First-principles data

| Compound | Space group | System | Theory | Remark | ΔE_f [eV] |
|---|---|---|---|---|---|
| MoSe4W | P-6m2 | neutral Cu interstitial, 24-atom cell, from the pure elements | PET-OMat-S+D3(BJ) (machine-learned potential) | - | 1.53 |
| Mo3S5Se3W | Cm | neutral Se-site vacancy (site 2 of 3), 24-atom cell, from the pure elements | MACE-MPA-0 (machine-learned potential) | doubtful: it includes the strain energy of another functional's geometry | 1.91 |
| Mg4SeTe3 | P3m1 | neutral Mg-site vacancy (site 2 of 4), under -1% of biaxial strain in the (0001) plane (on the ordered crystal's own axes), 32-atom cell, from the pure elements | DFT (LDA) | doubtful | 3.83 |
| Nb5Se4 | I4/m | neutral Nb vacancy (12-fold site), 27-atom cell, Nb-rich | LAK | doubtful: it includes the strain energy of another functional's geometry | 1.23 |
| AsIn4N2P | I-42m | neutral As-on-P antisite defect, 32-atom cell, from the pure elements | DFT-r2SCAN | - | 0.19 |
| Al3CuIrMo3 | P3m1 | neutral native Ir interstitial, 32-atom cell, from the pure elements | DFT (LDA) | doubtful: it includes the strain energy of another functional's geometry | -2.43 |
| O8TiZr3 | I-42m | neutral Li interstitial, 24-atom cell, from the pure elements | SevenNet-0 (machine-learned potential) | - | 0.22 |
| titanium orthosilicate (TiSiO4) | C2/m | neutral O-site vacancy (next to 3 Si), 36-atom cell, from the pure elements | DFT-r2SCAN | - | 3.63 |